1. ZrBr [R-3m], +1.6% biaxial strain in the (0001) plane: vdW-DF-cx mean Fermi velocity 1.656 10⁵ m/s, energy relative to the unstrained cell 5.632 meV/atom, mean in-plane stress, positive in tension 2.288 GPa
2. InTe [Fm-3m]: PBEsol+SOC (remark: doubtful) mean Fermi velocity 9.182 10⁵ m/s
3. hcp Mg, at 2 GPa: DFT (r2SCAN) (remark: doubtful) mean Fermi velocity 9.174 10⁵ m/s
4. Au2PdIn [P3m1]: DFT-PBEsol (remark: doubtful) mean Fermi velocity 7.472 10⁵ m/s
5. KCuF2 [P4/mmm]: PBE+D3(BJ) mean Fermi velocity 1.583 10⁵ m/s
6. YAlAs2 [P4/mmm]: DFT (LDA) mean Fermi velocity 6.038 10⁵ m/s, shear modulus (Hill average) 42.06 GPa, Young's modulus (Hill average) 107.7 GPa, elastic constant C11 152.3 GPa, elastic constant C12 67.30 GPa, elastic constant C13 32.23 GPa
7. CuZr [Cmcm]: DFT-PBE (remark: doubtful) mean Fermi velocity 2.431 10⁵ m/s
8. AgAsO2 [P4mm], on the lattice of AgSbO2: DFT (LDA) mean Fermi velocity 2.301 10⁵ m/s
9. NbWMo [P3m1], -3% biaxial strain in the (0001) plane, other dimensions held: DFT-PBE mean Fermi velocity 8.138 10⁵ m/s
10. TiWN2 [P-6m2]: PBEsol+SOC mean Fermi velocity 2.433 10⁵ m/s
11. Os [P63/mmc]: DFT-PBEsol mean Fermi velocity 7.996 10⁵ m/s
12. Se [Pm-3m], +2.4% biaxial strain in the (001) plane: DFT-PBE (remark: doubtful) mean Fermi velocity 14.69 10⁵ m/s, energy relative to the unstrained cell 12.37 meV/atom